Simulation summary

| Crystal | Symmetry | Case | Functional | Remark | Result |
|---|---|---|---|---|---|
| HfCuCd | P4/nmm | - | hybrid DFT (HSE06) | - | average DOS within approximately ±0.2 eV of the Fermi level 0.620 states/eV per atom |
| CdHg3ZnS5 | R3m | - | BEEF-vdW | without LO-TO splitting | highest Γ-point phonon frequency 300 1/cm |
| orthorhombic NbAsS | Immm | ε_[001] = -3%, uniaxial | DFT (PBEsol) | - | lattice constant a 3.522 angstrom; lattice constant b 4.992 angstrom; length of lattice vector c 11.51 angstrom; volumetric mass density 6.563 g/cm^3; mean nearest-neighbour distance 2.510 angstrom; minimum first-shell distance around S 2.536 angstrom |
| triclinic Sc₂YLa₅O₁₂ | P1 | - | DFT (LDA) | - | theoretical band gap 3.9 eV |
| Ag5Al | P4/mmm | +1.5% uniaxial strain along [100], other dimensions held | DFT (LDA) | - | theoretical band gap 0.0 eV |
| tetragonal AuAgBeGeS₄ | I4̄ | - | CAM-B3LYP+SOC | - | theoretical direct gap E_g,dir 4.180 eV |
| Na2In2SeTe3 | C2 | - | hybrid DFT (HSE06) | - | theoretical band gap 2.2 eV |
| tetragonal InNbTiHf | P4mm | - | DFT (r2SCAN) | - | theoretical band gap 0.0 eV |